DFT results

formula & symmetry & system & observed & theory & remark & result \\
\hline
GeSbTe$_3$ & P2$_1$/m & at a pressure of 0.5 GPa & - & LAK & doubtful & density of states within about 0.2 eV of the Fermi level 0.513 states/eV per atom \\
InAgFr$_2$Cl$_6$ & Fm$\bar{3}$m & - & - & WC & doubtful & hole mass (harmonic mean over directions) 0.679 m_e \\
GaInTe & P3m1 & +2% strain along the [0001] axis, no transverse cell relaxation & - & HSE06 hybrid DFT & - & calculated band gap 0.0 eV \\
1T-titanium disulfide & - & - & a = 3.408, c = 5.7 Å (hexagonal), density = 3.21 g/cm³ (polycrystal) & r²SCAN+D3(BJ) & - & lattice constant a 3.403 Å; lattice constant c 5.699 Å; density 3.253 g/cm³; mean distance to the nearest neighbour 2.415 Å; mean distance from S to its 3 nearest neighbours 2.415 Å \\
Pd$_4$YNdLa$_2$ & Cm & - & - & PET-OMat-S (machine-learned potential) & - & volume 25 Å³ per atom \\
Ti5CrSe6 & P-31m & - & - & PBEsol+SOC & - & net magnetic moment 0.1 μB per atom \\
AlLa$_2$SrC & P4/mmm & - & - & MACE-MPA-0 (machine-learned potential) & - & lowest optical phonon at the zone centre (negative if imaginary) -73.97 cm⁻¹ \\
AlAuS$_2$ & C2/c & (001) in-plane biaxial strain of -1.5% & - & TASK & - & calculated band gap 1.8 eV \\
Tl$_2$KRbBr$_4$ & P2/m & - & - & DFT-LDA & - & volume 34 Å³ per atom \\
Zn$_2$Be$_3$Se$_5$ & R3m & - & - & DFT (PBEsol) & - & formation energy -0.7 eV per atom \\
Y$_2$S$_2$Te & P$\bar{3}$m1 & - & - & DFT (PBEsol) & - & volume 26 Å³ per atom \\
InTlCu$_2$Se$_4$ & I$\bar{4}$ & - & - & PET-OMAD-S (machine-learned potential) & - & volume 25 Å³ per atom \\
TiSi$_2$C$_3$ & I$\bar{4}$m2 & +1.5% strain along the [001] axis, no transverse cell relaxation & - & r2SCAN meta-GGA & - & energy relative to the unstrained cell 2.634 meV/atom; uniaxial stress, positive in tension 5.125 GPa \\
Ca4PNBr2 & P2/m & - & - & PET-OMAD-S (machine-learned potential) & - & volume 23 Å³ per atom \\
tin disulfide (SnS$_2$) & I4/mcm & - & - & SCAN+rVV10 & - & volume 22 Å³ per atom \\
CuBrCl & P2$_1$/m & - & - & rVV10 & doubtful & net magnetic moment 0.1 μB per atom \\
Al$_2$Ag$_2$TeSe$_3$ & C2 & - & - & PET-MAD-S 1.6+D3(BJ) (machine-learned potential) & - & bulk modulus 54 GPa \\
SnHfSe$_4$ & C2/m & - & - & r²SCAN+rVV10 & - & volume 26 Å³ per atom \\
ZnTiZr & P4/mmm & - & - & DFT (PBEsol) & - & resistivity times mean free path, ρλ (in the basal plane) 10.72 10⁻¹⁶ Ω m²; resistivity times mean free path, ρλ (along c) 15.01 10⁻¹⁶ Ω m²; Poisson's ratio (Hill average) 0.392; longitudinal speed of sound in a polycrystal 4.696 km/s; transverse speed of sound in a polycrystal 1.977 km/s; elastic Debye temperature 255.4 K \\
AlBP$_2$ & Pmn2$_1$ & - & - & M06-2X & - & calculated smallest direct gap 3.592 eV \\
Ni$_2$ZrMg & Fm$\bar{3}$m & - & - & r2SCAN meta-GGA & - & electron-phonon coupling constant λ 0.424; electrons' mean free path at 300 K 5.210 nm \\
InAuNiSn & P3m1 & - & - & PET-OMat-S (machine-learned potential) & - & bulk modulus 86 GPa \\
vanadium disulfide (VS$_2$) & P6$_3$mc & - & - & BEEF-vdW & doubtful: it relaxed to a cell whose proportions differ from the given one's by over 8% & formation energy -0.9 eV per atom \\
InAl$_2$MgSr$_2$ & Cm & - & - & HSE06 hybrid DFT & - & calculated band gap 0.0 eV \\